First-principles data

Calculations on the gas-phase dissociative ionization e⁻ + AuMe(PF3) → AuMe + PF3⁺ + 2 e⁻ with ωB97M-V//ωB97X-D3(BJ) (remark: not checked against measurements) yield a thermochemical onset at 0 K of 12.84 eV.
With PBE0-D3(BJ)//ωB97X-D3(BJ), we obtain for the gas-phase electron-impact dissociative ionization e + SiOCl₂ → SiCl₂⁺ + O + 2e (remark: not checked against measurements) a thermochemical onset at 0 K of 14.79 eV.
With ωB97M-V//ωB97X-D3(BJ), we obtain for the dipolar dissociation (DD) channel e⁻ + InF₃(CO) → F⁻ + [InF₂(CO)]⁺ + e⁻ (gas phase) (remark: not checked against measurements) a thermochemical onset at 0 K of 9.50 eV.
With PBE0-D3(BJ)//ωB97X-D3(BJ), we obtain for the gas-phase dissociative ionization e⁻ + AlMe2(iBu) → AlMe2⁺ + iBu + 2 e⁻ (remark: not checked against measurements) a thermochemical onset at 0 K of 9.39 eV.
With PBE0-D3(BJ)//ωB97X-D3(BJ), we obtain for the gas-phase EI fragmentation pathway HfClBr + e⁻ → HfCl + Br⁺ + 2e⁻ (remark: not checked against measurements; includes a large, rough spin-orbit shift) a thermochemical onset at 0 K of 16.34 eV.
Calculations on the gas-phase dissociative ionization e⁻ + Ta(NtBu)H3 → Ta(NtBu)H2⁺ + H + 2 e⁻ with PBE0-D3(BJ)//ωB97X-D3(BJ) (remark: not checked against measurements) yield a thermochemical onset at 0 K of 10.22 eV.
With CCSD(T)//ωB97X-D3(BJ), we obtain for the gas-phase dissociative electron attachment e⁻ + AlH(NEtMe) → AlH⁻ + NEtMe (remark: not checked against measurements) a thermochemical onset at 0 K of 2.26 eV.
With ωB97M-V//ωB97X-D3(BJ), we obtain for the gas-phase electron-impact dissociative ionization e + InCl₂(NSi₂H₆) → InCl(NSi₂H₆)⁺ + Cl + 2e (remark: not checked against measurements) a thermochemical onset at 0 K of 11.20 eV.
Calculations on the gas-phase dissociative ionization e⁻ + AlCl(NMe3) → AlCl⁺ + NMe3 + 2 e⁻ with CCSD(T)//ωB97X-D3(BJ) (remark: not checked against measurements) yield a thermochemical onset at 0 K of 9.90 eV.
With PBE0-D3(BJ)//ωB97X-D3(BJ), we obtain for the gas-phase dissociative electron attachment e⁻ + MoO2Cl2(py) → MoO2Cl(py)⁻ + Cl (py: pyridine) (remark: not checked against measurements) a thermochemical onset at 0 K of 1.51 eV.
With PBE0-D3(BJ)//ωB97X-D3(BJ), we obtain for the gas-phase ion-pair formation e⁻ + Ir(CO)(NH3) → Ir(NH3)⁻ (as loosely held pieces) + CO⁺ + e⁻ (remark: not checked against measurements) a thermochemical onset at 0 K of 16.86 eV.
Calculations on the gas-phase dissociative ionization e⁻ + Pt(cod) → Pt + cod⁺ + 2 e⁻ (cod: 1,5-cyclooctadiene) with ωB97M-V//ωB97X-D3(BJ) (remark: not checked against measurements; a ground state's spin is unsure) yield a thermochemical onset at 0 K of 10.77 eV.
Calculations on the gas-phase dissociative ionization e⁻ + Zr(MeCp) → Zr⁺ + MeCp + 2 e⁻ with CCSD(T)//ωB97X-D3(BJ) (remark: not checked against measurements; a ground state's spin is unsure; an atom's spin-orbit lowering may be too small) yield a thermochemical onset at 0 K of 10.60 eV.
With ωB97M-V//ωB97X-D3(BJ), we obtain for the gas-phase dissociative ionization e⁻ + Co(NH2)(chd) → Co(NH2) + chd⁺ + 2 e⁻ (chd: 1,3-cyclohexadiene) (remark: not checked against measurements; a ground state's spin is unsure; spin-contaminated) a thermochemical onset at 0 K of 9.63 eV.
Calculations on the gas-phase dissociative ionization e⁻ + Hf(SiH3)Cl3 → Hf(SiH3)Cl2⁺ + Cl + 2 e⁻ with r²SCAN-D4//ωB97X-D3(BJ) (remark: not checked against measurements) yield a thermochemical onset at 0 K of 12.78 eV.
Calculations on the gas-phase dissociative electron attachment e⁻ + Y(EtCp)3 → Y(EtCp)2⁻ + EtCp with ωB97M-V//ωB97X-D3(BJ) (remark: not checked against measurements; spin-contaminated) yield a thermochemical onset at 0 K of 3.87 eV.
Calculations on the gas-phase EI fragmentation pathway ScF₃ + e⁻ → ScF₂ + F⁺ + 2e⁻ with B2GP-PLYP-D3(BJ)//ωB97X-D3(BJ) (remark: not checked against measurements) yield a thermochemical onset at 0 K of 24.16 eV.
Calculations on the gas-phase dissociative electron attachment e⁻ + HfCl2(OtBu) → HfCl2⁻ + OtBu with r²SCAN-D4//ωB97X-D3(BJ) (remark: not checked against measurements) yield a thermochemical onset at 0 K of 4.23 eV.
Calculations on the gas-phase dissociative electron attachment e⁻ + GeMe2Br → GeMe2 + Br⁻ with PBE0-D3(BJ)//ωB97X-D3(BJ) (remark: not checked against measurements; a structure keeps a stray imaginary mode) yield a thermochemical onset at 0 K of -0.55 eV.
With PBE0-D3(BJ)//ωB97X-D3(BJ), we obtain for the dipolar dissociation (DD) channel e⁻ + SiH₃O → H⁻ + [Si(O)H₂]⁺ + e⁻ (gas phase) (parent molecule: siloxy radical) (remark: not checked against measurements) a thermochemical onset at 0 K of 11.14 eV.
Calculations on dissociative electron attachment to gas-phase GeCl(NH₂) forming NH₂⁻ and GeCl with CCSD(T)//ωB97X-D3(BJ) (remark: not checked against measurements) yield a thermochemical onset at 0 K of 3.06 eV.
With r²SCAN-D4//ωB97X-D3(BJ), we obtain for the reaction BeI₂(g) + e⁻ → BeI(g) + I⁻(g) (remark: not checked against measurements) a thermochemical onset at 0 K of 0.89 eV.
Calculations on the gas-phase dissociative electron attachment e⁻ + Pt(MeCp)Me → Pt(MeCp)⁻ (rearranged) + CH3 with PBE0-D3(BJ)//ωB97X-D3(BJ) (remark: not checked against measurements; a ground state's spin is unsure) yield a thermochemical onset at 0 K of 1.39 eV.
Calculations on the dipolar dissociation (DD) channel e⁻ + YO(OH) → O⁻ + [Y(OH)]⁺ + e⁻ (gas phase) with ωB97M-V//ωB97X-D3(BJ) (remark: not checked against measurements) yield a thermochemical onset at 0 K of 10.72 eV.